1. freestanding (100)-oriented brookite (Pbca) TiO2 film 6 cation layers thick, planes indexed in a 9.2 Å × 5.4 Å × 5.1 Å cell, no surface passivation, after in-plane cell relaxation, using pre-relaxation areas: r²SCAN+rVV10 (remark: not checked against measurements; these methods wrongly put other TiO2 phases below rutile) total energy referenced to the bulk rutile structure (space group P42/mnm) 364.0 meV per cation, E_bulk(parent crystal) − E_bulk(rutile, P42/mnm) -15.8 meV per cation
2. w-GaN:Gd with Gd at 16.7% of cation sites, (0001) monodomain film, in-plane biaxial strain 0%, a single quasi-random Ga40Gd8N48 configuration: PBEsol (remark: not checked against measurements) stiffness matrix element C11 269 GPa, stiffness matrix element C12 125 GPa, stiffness matrix element C13 108 GPa, stiffness matrix element C33 271 GPa, stiffness matrix element C44 70 GPa
3. alpha-quartz SiO2 [P3221], vacancy of O next to a vacancy of Si, charge -1, spin 1/2, about C1 symmetry, nucleus: O with 2 Si at 1.60 to 1.65 Å, 2.7 Å from the atom with the most spin: r²SCAN on HSE06 geometries ¹⁷O NQCC -5.44 MHz, spin density integrated over the atom's Voronoi cell 0.011 electrons
4. gas-phase reaction Ru(thd)2(CO)2 + NH3 → Ru(NH2)(thd)(CO)2 + Hthd, thd: 2,2,6,6-tetramethyl-3,5-heptanedionato: ωB97M(2)//PBE0-D3(BJ) (remark: not checked against measurements) ΔH(298 K) of reaction 156.7 kJ mol⁻¹
5. oxygen interstitial (O_i) in a-In-Ga-Zn-O with In:Ga:Zn = 3:1:1, at a site where it rests at charge 0 as a peroxide ion, with O bonded to Zn at 1.97 Å, Ga at 2.04 Å, and O bonded to In at 2.09 Å, In at 2.19 Å, Fermi level at the conduction band minimum, against ½O2: HISS (remark: a learned potential made the glass; not checked against measurements, and a related check on crystals missed; one site in one model) energy required to form the defect in charge state 0 0.37 eV, energy required to form the defect in charge state -2 -1.10 eV
6. t-HfO2, substitutional Gd on the Hf site (GdHf), μi = μi(pure element) for every species: HSE06 (remark: a hybrid suits this metal reservoir poorly; the guest's 4f shell is frozen; not checked against measurements) defect formation energy at mid-gap 0.77 eV, preferred defect charge q with the electron chemical potential at mid-gap -1 e, formation energy in the -1 charge state with the Fermi level at the valence band maximum 3.93 eV
7. SiGe:P (F-43m, [P] = 1.5×10²¹ cm⁻³, 6.25% of the Ge sublattice), atomically ordered alloy, neutral dopants on a regular lattice, r2SCAN cell of the dopant-free crystal, SOC off: r2SCAN (remark: not checked against measurements) rigid-band EF − E_CBM of the pure host at equal electron concentration 0.359 eV, rigid-band DOS at EF of the host at the same n-type carrier concentration 6.9e+21 per eV per cm³
8. hydroxylated wurtzite ZnO(0001) with 5.6 bridging OH per nm², after adsorbing 0.9 HCl per nm², 1.08 nm² slab cell: r²SCAN+rVV10 (remark: a rebuilt layer, which a real surface needn't reach; the polar slab has an unscreened field) number of cleaved back bonds in the supercell 5
9. [SbOCl2(OH)3]²⁻ in aqueous solution, singlet with an octahedral ligand arrangement: ωB97M-V/SMD//B3LYP-D4 with no outer waters IAO partial charge of Sb 2.13 e, ⟨q_IAO⟩ of the Cl ligands -0.61 e, mean IAO charge of the hydroxo ligands -0.57 e, net charge on the oxo O atom from IAO population analysis -1.20 e, q_IAO(most positive H) 0.390 e
10. the gas-phase dissociation SeHF → SeH + F: B2GP-PLYP-D3(BJ)//ωB97X-D3(BJ) (remark: not checked against measurements) ΔE_diss(0 K) 3.20 eV
11. clean Ru(0001) surface, Cl atom (bonded to 3 Ru of the surface) of reacted SiCl2 (split into ClSi (on Ru) and Cl (on Ru)), adsorption density 0.99 nm⁻²: RPBE ΔSCF on r²SCAN+rVV10 geometries (remark: not checked against measurements; other products may be lower) Cl 2p3/2 binding energy plus the adsorbate-free surface's work function minus the 2p3/2 binding energy of Cl bonded to Si in gaseous SiCl2 -2.32 eV
12. H2O adsorbed on amorphous Al2O3 with 7.2 F per nm², coverage 0.90 per nm², intact: HSE06-D3//r²SCAN+rVV10 (remark: not checked against measurements; one small patch, and a learned potential made the glass; the surface is metastable, as it has a lower form; a bond of the surface opens) E_slab+ads − E_slab − E_ads,free -1.32 eV